First-principles data

crystal & functional & remark & static dielectric constant \\
\hline
a-Hf28.5Lu4.1La1.7O65.7 & r2SCAN meta-GGA & a learned potential made the glass & 18.9 \\
a-Si24.5Mg14.5Y2.5O40.9N17.5 & r2SCAN meta-GGA & a learned potential made the glass & 8.73 \\
amorphous Zn50Si30Ge10W10 oxide & r2SCAN meta-GGA & a learned potential made the glass & 9.01 \\
a-Si28.2Y8.3B5O23.4N35.2 & r2SCAN meta-GGA & a learned potential made the glass & 9.06 \\
amorphous Hf86La14 oxide & r2SCAN meta-GGA & a learned potential made the glass & 18.5 \\
amorphous Zr oxynitride with 6% N & r2SCAN meta-GGA & a learned potential made the glass & 24.6 \\
a-BN:H (30 at.% B, 25 at.% N and 45 at.% H, density 1.892 g/cm³) & r2SCAN meta-GGA & a learned potential made the glass & 5.75 \\
a-Ge3Te2S5 & r2SCAN meta-GGA & a learned potential made the glass & 9.44 \\
a-(ZrO2)0.71(TiO2)0.29 & r2SCAN meta-GGA & a learned potential made the glass & 26.2 \\
amorphous Hf51Ti49 oxide & r2SCAN meta-GGA & a learned potential made the glass & 26.3 \\
a-Si20.9K12.6B5.9Na2.5O58.2 & r2SCAN meta-GGA & a learned potential made the glass & 5.36 \\
amorphous Si60Al40 oxynitride with 38% N & r2SCAN meta-GGA & a learned potential made the glass & 7.58 \\
a-Hf28.2Al12.1O29.8N29.8 & r2SCAN meta-GGA & a learned potential made the glass & 21.4 \\
a-Si23.8Al11.3Y6.7O26.2N32.1 & r2SCAN meta-GGA & a learned potential made the glass & 10.4 \\
a-Zn24Ga8W8O60 & r2SCAN meta-GGA & a learned potential made the glass & 15.1 \\
a-Zn19W7.4Si7.1Sn3.7O62.8 & r2SCAN meta-GGA & a learned potential made the glass & 10.7 \\